Calculations on Ga4Si2As2TeSe3 (P3m1) with vdW-DF3-opt2 yield an energy of formation of -0.3 eV/atom.

Calculations on Pd3BiTe (R3) with DFT (r2SCAN) yield an energy of formation of -0.3 eV/atom.

Calculations on Lu4In2O9 (C2/c) with hybrid DFT (HSE06) yield an energy of formation of -2.9 eV/atom.

Calculations on Sr2VWO6 (Fm-3m) with DFT (r2SCAN) yield an energy of formation of -2.9 eV/atom.

When MoN (phase not stated) is measured, the formation enthalpy is -17 kcal/mol, or -0.369 eV/atom. With DFT (r2SCAN), we obtain for δ1-molybdenum mononitride an energy of formation of -0.4 eV/atom.

With DFT (r2SCAN), we obtain for Ti2O3F2 (Immm) an energy of formation of -3.5 eV/atom.

Calculations on Ti3Ta (Fm-3m) with r2SCAN+rVV10 yield an energy of formation of 0.1 eV/atom.

Calculations on Sr4In2S5 (R-3m) with DFT (r2SCAN) yield an energy of formation of -1.9 eV/atom.

With hybrid DFT (HSE06), we obtain for spinel trizirconium tetranitride an energy of formation of -1.6 eV/atom.

With HSE06+D3, we obtain for RbNaSnSbBr (R3m) an energy of formation of -0.9 eV/atom.

With r2SCAN+rVV10, we obtain for HgCd2PoTe2 (P3m1) an energy of formation of -0.3 eV/atom.

With DFT (r2SCAN), we obtain for Ag3Au2In (P-3m1) an energy of formation of -0.1 eV/atom.

With hybrid DFT (HSE06), we obtain for Th3P4-type Th3As4 an energy of formation of -1.6 eV/atom.

Calculations on AlTi3B6O16 (Cm) with r2SCAN+U yield an energy of formation of -2.9 eV/atom.

With DFT (r2SCAN), we obtain for Li3Ti5N8 (R-3m) an energy of formation of -1.4 eV/atom.

With r2SCAN+rVV10, we obtain for Nb2NiSe6 (P-3m1) an energy of formation of -0.8 eV/atom.

With HSE06+D3, we obtain for LiBeP (P6_3mc) an energy of formation of -0.7 eV/atom.

Calculations on HfTaB4 (P6/mmm) with DFT (r2SCAN) yield an energy of formation of -0.9 eV/atom.

With DFT (r2SCAN), we obtain for GaAlF6 (C2/m) an energy of formation of -3.4 eV/atom.

Calculations on LiTaO2 (R3m) with DFT (r2SCAN) yield an energy of formation of -2.6 eV/atom.

With DFT (r2SCAN), we obtain for CdInAsTe (R3m) an energy of formation of -0.4 eV/atom.

Calculations on As2SeS2 (Pnma) with r2SCAN+rVV10 yield an energy of formation of -0.1 eV/atom.

With r2SCAN+rVV10, we obtain for Cs8AuTl6In5 (C2/c) an energy of formation of -0.3 eV/atom.

Calculations on YC7 (C2/m) with DFT (r2SCAN) yield an energy of formation of -0.1 eV/atom.